{"formula": "a-InGaZnO4 model prepared by cooling at 270 K/ps", "case": "Zn atom (bonded to 4 O; 3.73 Å from the defect) at an O vacancy holding two H (charge 0; as two H on metals; the missing O was bonded to 2 Ga and 1 Zn; nearest metals Zn at 1.8 Å, Ga at 2.0 Å, Ga at 2.2 Å, In at 3.6 Å and Zn at 3.7 Å)", "xc": "LAK on r²SCAN geometries", "remark": "such values missed their lab check; a learned potential made the glass; includes a lasting rearrangement of the glass", "electric quadrupole interaction constant C_Q(⁶⁷Zn) [MHz]": 28.8}